Computed values

adsorbed CH₃NH on silicon-terminated MoSi₂(101̄1) (hexagonal polymorph)
functional: r2SCAN+rVV10//rev-vdW-DF2
remark: the same calculation in rev-vdW-DF2 missed its lab check
formation energy referenced to gas-phase CH₄, NH₃ and H₂: -0.38 eV

bare C54-TiSi2(001), reaction MoCp2H2 → MoH(C5H5)2* + H* (MoCp2H2 = bis(cyclopentadienyl)dihydridomolybdenum), 1.57 nm² cell
functional: optB88-vdW//r2SCAN+rVV10
remark: r2SCAN+rVV10 missed its lab check on barriers; a higher saddle may lie on the way; the adsorbed molecule has a nearly broken bond; the slab has a lower form
Ea from the adsorbed state: 0.31 eV

Ni adatom on the Si-terminated (101) surface of MnP-type NiSi, surface atoms repositioned to the most stable arrangement identified in the cell of the ideal termination
functional: RPBE
remark: not checked against measurements; may depend on the cell's size; this form of the face wouldn't be stable in equilibrium
effective formation energy (stoichiometric bulk reference, 300 °C): 0.11 eV

am-SiO₂ with a surface OH concentration of 4.1 per nm², Cl atom (bonded to Ta; Cl-Ta 2.26 Å) of intact adsorbed TaCl5, adsorption density 0.69 nm⁻²
functional: HSE06 ΔSCF on r2SCAN+rVV10 geometries
remark: its lab check passed, but had no case like this; one small patch, and a learned potential made the glass; the surface is metastable, as it has a lower form
Cl 2p3/2 XPS peak position on a binding-energy scale zeroed at the adsorbate-free surface's vacuum level and calibrated with one measured line: 205.11 eV

w-Al₀.₇₅Sc₀.₂₅N:Y with Y at 8.33% of cation sites, (0001)-oriented film at -3% biaxial strain, single Al₃₂Sc₁₂Y₄N₄₈ special quasirandom structure
functional: r2SCAN+rVV10
mean qB(Al): 2.49 e
mean qB(Y): 1.94 e
mean qB(Sc): 1.87 e
mean qB(N): -2.29 e

fragmentation of a free MgF molecule into atomic magnesium and the F⁻ anion upon electron capture
functional: r2SCAN-D4//ωB97X-D3(BJ)
remark: not checked against measurements
0 K thermochemical threshold energy: 1.43 eV

bare (0001)-oriented ruthenium surface, surface Ru atom (bonded to 9 Ru, and to Cl and Mo of the adsorbate; 0.1 Å above the adsorbate-free surface's top heavy atom; one of 2 alike) beside the adsorbed product of the step MoCl3* → MoCl2* + Cl* (earlier: MoCl5 dissociates at its bond to Cl, then the fragment gives Cl to the face), adsorption density 0.99 nm⁻²
functional: r2SCAN+rVV10
remark: the product may have lower forms
smallest bond length d(Ru–Ru): 2.59 Å
longest Ru-Ru bond distance: 2.83 Å
ruthenium–chlorine bond distance to the adsorbate: 2.50 Å
ruthenium–molybdenum bond distance to the adsorbate: 2.91 Å

B2 nickel monoaluminide, (001) surface orientation, [100] transport direction, no grain boundaries, purely diffuse surface scattering
functional: r2SCAN + a Boltzmann size-effect model
remark: not checked against measurements; its bulk resistivity comes from a calculation that missed its lab check
electrical resistivity as a 5 nm thin film at 295 K: 13.5 μΩ-cm
electrical resistivity as a 10 nm thin film at 295 K: 10.0 μΩ-cm
electrical resistivity as a 20 nm thin film at 295 K: 7.85 μΩ-cm

amorphous indium-zinc oxide (1:5 In:Zn), O atom (bonded to 1 In and 3 Zn; 3.10 Å from the defect) at an O vacancy holding two H (charge +2; as one H on metal and a hydroxyl; the missing O was bonded to 3 In; nearest metals In at 2.1 Å, In at 2.2 Å, In at 2.9 Å, Zn at 3.5 Å and In at 3.6 Å)
functional: r2SCAN meta-GGA
remark: not checked against measurements; a learned potential made the glass; without the cell's charged background, about 0.2 eV higher per unit of positive charge; with the core hole its sign may differ
initial-state chemical shift of the O 1s binding energy from its mean in the defect-free film: 0.30 eV
initial-state O 1s core-level binding energy shift relative to the same atom in the defect-free structure: 0.01 eV

AlN in the wurtzite structure with 2.08% C and 2.08% O anion substitution, σ = 0, Al₄₈CN₄₆O supercell
functional: DFT (PBEsol)
remark: the same calculation in r2SCAN+rVV10 missed its lab check
kt²: 6.2 %

Mo(110), with half a layer of O in threefold hollows (2×1), Cl atom (bonded to Mo; Cl-Mo 2.26 Å) of intact adsorbed MoCl5, coverage 0.89 per nm²
functional: RPBE ΔSCF on r2SCAN+rVV10 geometries
remark: its lab check passed, but had no case like this; partly dissociated, with a bond stretched by over 18%; at best metastable, as a reacted form is lower; a charge-transfer final state, so the main line may lie higher
Cl 2p3/2 core-electron binding energy (CEBE) from EF on a scale anchored to one measured line: 198.00 eV

Cu (111), bare, reaction SiH3(NSi2H6) → SiH3* + NSi2H6*, cell footprint 0.88 nm², gas pressure set to 10 Pa
functional: transition-state theory on rev-vdW-DF2//r2SCAN+rVV10
remark: this method missed its lab check on sticking probabilities; the product can fall back, so it assumes a further step that takes 1 s; with estimated vibrations
log10(r_net / s⁻¹) per site at 150 °C, competing reactions neglected: -12.2
log10(r_net / s⁻¹) per site at 250 °C, competing reactions neglected: -12.8
log10(r_net / s⁻¹) per site at 350 °C, competing reactions neglected: -13.1
log10(r_net / s⁻¹) per site at 450 °C, competing reactions neglected: -13.4

the gas-phase dissociative electron attachment e⁻ + ICN → CI⁻ + N, parent molecule: cyanogen iodide
functional: B2GP-PLYP-D3(BJ)//ωB97X-D3(BJ)
remark: not checked against measurements
0 K thermochemical threshold energy: 6.60 eV

reaction Ru(CH2C(CH)CH2)* → Ru* + CH2C(CH)CH2* on Ru/Si-terminated CsCl-type RuSi(110)
functional: RPBE//rev-vdW-DF2
remark: this method puts whole depositions too far uphill
energy of reaction with all species adsorbed separately: 1.23 eV

HfZrO4 (Pc), W on Hf's site, polar orthorhombic phase, Hf and Zr in alternate (001) planes, charge +2, atom: Hf with 7 O at 2.02 to 2.32 Å, 3.8 Å from the defect
functional: r2SCAN meta-GGA
Hf Bader charge q (ground state): 2.66 e
change in Hf Bader charge relative to the perfect crystal: 0.00 e

single Ru atom on freestanding 1H-MoS₂ monolayer with an S divacancy formed by removing the top and bottom S atoms of one column, adsorption site, 79-atom periodic sheet
functional: r2SCAN+rVV10
HOMO energy relative to the vacuum level on the atom's side: -5.36 eV
absolute LUMO level on the vacuum scale, atom side: -4.61 eV

graphite (0001), one impact of a neutral 42 eV Ar atom, 0° off-normal, 0 K slab, initial line of flight 0.08 and 1.36 Å from two C atoms of the top layer, depth z positive into the slab from the outermost host atom
functional: r2SCAN molecular dynamics
remark: one trajectory, not a mean
nearest-neighbor distance of the projectile at t = 50 fs: 2.40 Å
nearest-neighbor distance of the projectile at t = 83 fs: 2.31 Å
nearest-neighbor distance of the projectile at t = 96.4 fs: 2.71 Å
nearest-neighbor distance of the projectile at t = 107.9 fs: 3.26 Å
nearest-neighbor distance of the projectile at t = 118.8 fs: 3.60 Å
nearest-neighbor distance of the projectile at t = 130.6 fs: 3.86 Å

Pca2_1 ZrO₂ (111) slab in vacuum (4 cation layers), polarization along the c axis, (1×2) surface cell, 1 O²⁻ added to the positive side and 1 removed from the negative side per 92 Å²
functional: one-shot HSE06 on r2SCAN+rVV10 orbitals and geometries
remark: not checked against measurements
specific surface energy (mean of both faces): 1.2 J/m^2
excess energy over the monoclinic bulk crystal (space group P21/c): 487.4 meV per cation
bulk energy of the parent phase with respect to monoclinic P21/c bulk: 62.4 meV per cation
(E − E_bare)/N for N charge pairs placed on the film's surfaces: -0.326 eV
change in ionization potential relative to the bare film (from the bulk VBM, averaged over both surfaces): -0.17 eV

gaseous RuH2(CO)2, name: dicarbonyldihydridoruthenium
functional: ωB97X-D3(BJ)
centre-to-ligand Ru–H distance: 1.547 Å
centre-to-ligand Ru–C distance: 1.920 Å
carbon–ruthenium–carbon angle: 159 °
smallest angle subtended at ruthenium by its carbon and hydrogen neighbours: 82 °
widest angle at ruthenium between Ru–C and Ru–H bonds: 83 °
hydrogen–ruthenium–hydrogen angle: 89 °

gas-phase ion-pair formation e⁻ + SiCl2(NCMe) → SiCl(NCMe)⁺ + Cl⁻ + e⁻, NCMe: acetonitrile
functional: PBE0-D3(BJ)//ωB97X-D3(BJ)
remark: not checked against measurements
0 K thermochemical threshold energy: 6.67 eV

OH⁻-induced splitting of Ga(OH)₂(H₂O)-PH₂ (GaP model cluster) at its Ga–P bond under aqueous conditions, extra explicit H2O: 3, etchant: 1 mol/L, reaction type: hydrolysis
functional: DLPNO-CCSD(T)/CBS//B3LYP-D4 plus ωB97M-V/SMD solvation
remark: this method missed its lab check; in ωB97M-V/SMD it lies below a neighboring minimum, so is no barrier from that side; includes the metal's uptake of water; the metal may hold too few waters
relative Gibbs energy of TS2 (hydrogen transfer, 25 °C, separated reactants as zero): 19.6 kJ/mol

C6H6 adsorbed on Mo/N-terminated β-Mo2N(001)
functional: optB88-vdW//rev-vdW-DF2
remark: the same calculation in rev-vdW-DF2 missed its lab check
Ead (negative = bound): -2.49 eV
formation energy (reference species: CH₄(g), H₂(g)): 3.79 eV

C replacing Si at the coincidence interface between Si-terminated CoSi₂(111) and Si-terminated 3C-SiC(111), areal solute density 1/1.10 nm⁻², commensurate 9:13 surface cells, θ = 13.9°, ε(SiC) = 1.5%, 1.5%
functional: RPBE
remark: not checked against measurements; an idealized interface, with no sites tried inside the SiC
E_seg,min (from a substitutional site in bulk CoSi₂, negative if bound): -1.52 eV

N + Kr system (two neutral atoms in free space), state: lowest found, energy reference: free atoms
functional: scalar-relativistic MP2
remark: not checked against measurements
two-body interaction energy at 0.125 Å separation: 11778.6 eV
two-body interaction energy at 0.15 Å separation: 8481.6 eV
two-body interaction energy at 0.2 Å separation: 4895.0 eV
two-body interaction energy at 0.25 Å separation: 3158.6 eV
two-body interaction energy at 0.3 Å separation: 2132.9 eV
two-body interaction energy at 0.35 Å separation: 1461.6 eV

rutile TiO2 with 2 In for Ti and 1 O vacancy in 8 formula units, lowest arrangement found, stress-free, space group Imm2, the ideal rutile cell's axes a ≤ b
functional: r2SCAN+rVV10
remark: not checked against measurements; undoped rutile TiO2 comes out much too soft; includes local shifts around the defects
polar displacement parallel to a averaged over titanium sites: 0.067 Å
site-averaged Ti polar displacement δb: 0.067 Å
site-averaged Ti polar displacement δc: 0.000 Å
P_ion (formal charges): 10.2 μC/cm2

dissociation of adsorbed SiI₄ into SiI₃* and I* on Si-terminated NbSi₂(101̄2)
functional: harmonic transition-state theory on RPBE//rev-vdW-DF2
remark: it probably has a faster way to split; the reactant is unbound in this method, so this means little
log10 k_fwd (s⁻¹) at 200 °C: 10.5
log10 k_fwd (s⁻¹) at 300 °C: 10.9
log10 k_fwd (s⁻¹) at 400 °C: 11.2

interstitial H in amorphous In-Ga-Zn-O with an In:Ga:Zn atomic ratio of 2:1:2, -1 charge state, OH with O bonded to Zn (1.98 Å) and In×2 (2.31/2.49 Å), d(H···O) = 2.03 Å to the next O
functional: r2SCAN meta-GGA
remark: a learned potential made the glass; this method's wavenumbers just missed their lab check
harmonic O–H stretch wavenumber: 3521 cm-1
bond length d(O-H): 0.978 Å
Bader charge of H: 0.57 e

amorphous indium-zinc oxide (2:1 In:Zn), In atom (with a share of the trapped electrons; neighbours O at 2.14, 2.14, 2.16 and 2.16 Å; nearest metal In at 2.80 Å; 3.5 Å from the defect) at interstitial H (charge -1; as a hydroxyl; nearest metals In at 2.5 Å, In at 2.8 Å, In at 2.8 Å, In at 3.1 Å and In at 3.4 Å)
functional: HSE06 on r2SCAN geometries
remark: such values missed their lab check, which had only other elements; a learned potential made the glass; metals trap two of the electrons, and in HSE06 such forms are almost never as stable as charge +1; includes a lasting rearrangement of the glass; the sign means little, as η is near 1
¹¹⁵In C_Q: -178 MHz
electric-field-gradient (EFG) asymmetry η: 0.93

gaseous ZrCl2(NEtMe)⁻, singlet, anion of: dichloro(ethylmethylamido)zirconium
functional: B2GP-PLYP-D3(BJ)//ωB97X-D3(BJ)
Eel(S = 1) − Eel(S = 0): 0.28 eV

PCl₃ adsorbed on hydroxylated m-HfO₂(1̄11), 2.3 terminal + 2.3 bridging OH nm⁻², coverage 0.76 per nm², reacted: split into PCl2 (on Hf and O) and Cl (on Hf), 1 P-Cl bond opened
functional: RPBE-D3//r2SCAN+rVV10
remark: not checked against measurements; other products may be lower
reactive adsorption energy relative to the gas-phase molecule (negative = exothermic): -2.14 eV

c-indium(III) oxide, V_{O} center, charge 0, atom: O with 4 In at 2.12 to 2.25 Å, 2.7 Å from the defect
functional: r2SCAN ΔSCF
remark: such values missed their lab check; this charge is never the stable one in HSE06
O 1s core-level shift (CLS) referenced to the ideal bulk crystal: 0.08 eV
initial-state contribution to the O 1s core-level shift relative to the perfect crystal: 0.39 eV
core-hole screening component of the oxygen 1s XPS chemical shift vs. the defect-free crystal: -0.31 eV

Ga on Mo's site in free-standing monolayer 2H-MoS2
functional: r2SCAN+rVV10 + spin-orbit coupling
remark: such values missed their lab check
(1+/0) CTL above the VBM: -0.09 eV
(1+/0) CTL below the CBM: 1.82 eV
Fermi-level position of the +1/0 charge-state transition, with the vacuum level as zero: -6.21 eV
(0/1-) CTL above the VBM: 1.06 eV
(0/1-) CTL below the CBM: 0.67 eV
Fermi-level position of the 0/-1 charge-state transition, with the vacuum level as zero: -5.06 eV